Computed values

With HSEsol, we obtain for FrLu2Se4Tl (space group P2/m) a theoretical energy band gap of 1.98 eV.

Calculations on Mo3P2Ta2W (space group Fmm2) with r2SCAN meta-GGA yield a theoretical energy band gap of 0.00 eV.

With r2SCAN meta-GGA, we obtain for AcOF (space group R-3m) a theoretical energy band gap of 4.38 eV.

Calculations on CsFeSi2O6 (space group P1) with r2SCAN+U yield a theoretical energy band gap of 3.16 eV.